DFT results

[optB88-vdW] GeSn2Te3 (P-3m1): volume = 32 Å³ per atom